Calculated properties

We ran r²SCAN-L on Ge4Si5C3 (#156) (-0.8% biaxial strain in the (0001) plane) and found that its near-Fermi-level density of states (DOS, window half-width ≈ 0.4 eV) is 0.115 states/eV per atom.